First-principles data

According to DFT-PBEsol, In4BPAs4 in No. 44 (remark: doubtful: two programs disagree under PBEsol) has a frequency of the lowest Γ-point optical mode (negative values denote imaginary frequencies) of -150.5 cm-1.
At the DFT-PBEsol level, MgZnO2 in No. 8 shows an energy relative to the ordered Pm structure of 0.963 meV/atom.
According to r²SCAN+D3(BJ), α-nitrogen (N) (started as Pa-3) (remark: doubtful: two programs disagree under rev-vdW-DF2) has a volume per atom of 20 Å3/atom.
At the r²SCAN+SOC level, YNi2Mg3 in No. 191 shows a DOS near EF (about ±0.2 eV) of 0.596 states/eV per atom.
According to rVV10, Sn3ZrSSe7 in No. 8 has a Hill-averaged shear modulus GH of 15.48 GPa, a VRH-averaged elastic modulus E of 39.82 GPa and a ν_VRH of 0.286.
At the DFT-PBEsol level, AgCu in No. 123 (-1.5% uniaxial strain along [110]) shows a DOS near EF (about ±0.2 eV) of 0.282 states/eV per atom, a mean Fermi speed of 10.09 10⁵ m/s, an elastic strain energy of 0.600 meV/atom and a uniaxial normal stress (compression negative) of -1.051 GPa.
At the DFT-PBEsol level, HfTiAu8Zn6 in Cmmm (+2.4% uniaxial strain along [100]) shows a volume per atom of 16 Å3/atom.
According to DFT-PBEsol, cesium dihydrogen phosphate in No. 43 has an enthalpy of formation of -2.0 eV/atom. Experimentally, CsH2PO4 (P21/m) has a formation enthalpy of -374 kcal/mol (298 K).
At the DFT-r2SCAN level, YScTe4 in C2/m shows a DOS near EF (about ±0.4 eV) of 0.343 states/eV per atom and an energy relative to the ordered C2/c structure of -0.305 meV/atom.
According to HISS, C6H5IN2 in No. 2 has a calculated energy band gap of 2.5 eV.
At the optB88-vdW level, GaBAs2 in No. 115 shows a volume per atom of 19 Å3/atom.
According to DFT-PBEsol, NbVN in P4/nmm has a volume per atom of 11 Å3/atom.